Computed values

At the GGA-PBE level, monoclinic Ga3ScMg2O8 in Cm (ε_biax = -0.75% in the (001) plane) shows a lattice constant a of 16.92 Å, a lattice constant b of 3.261 Å, a lattice constant c of 5.744 Å, a density of 4.538 g/cm³, a mean distance to the nearest neighbour of 1.966 Å and a shortest distance from Ga to its first shell of neighbours of 1.891 Å.
At the GGA-PBEsol level, InAlN2 in P3m1 (+3% uniaxial strain along [0001]) shows a mean transverse strain of -0.740 %.
At the GGA-PBE level, tetragonal WTiN2 in P4/mmm shows a formation energy of -0.76 eV/atom.
At the GGA-PBE level, tetragonal TaFePb2O6 in P4/mmm shows a volume of 13.1 Å³/atom.
According to Stillinger-Weber (force field), rhombohedral Hg5STe4 in R3m has a bulk modulus of 46 GPa.
At the PET-OMat-S (machine-learned potential) level, trigonal PtNi in P3m1 shows a volume of 13.5 Å³/atom.
According to DFT-LDA, monoclinic SnSi3Ge4 in Cm (ε_biax = -0.8% in the (001) plane) (remark: doubtful: so small a gap may close between the k-points) has a calculated band gap of 0.04 eV.
At the RPBE level, CsCl-type CoSi shows a magnetic moment of 0.33 μB/atom.
At the GGA-PBE level, trigonal Hf3Se4Te2 in P-3m1 shows a density of states within about 0.2 eV of the Fermi level of 0.167 states/eV per atom.
At the GGA-PBEsol level, orthorhombic WHfO5 in Pmn21 (-1.5% strain applied along the [100] axis) shows an electron effective mass of 0.68 m_e.
At the rev-vdW-DF2 level, orthorhombic PbO (input symmetry: Pca21, No. 29) shows an energy relative to the Pbcm structure of 0.010 meV/atom.
At the GGA-PBE level, orthorhombic CsNa2S3 in Amm2 shows a volume of 31.0 Å³/atom.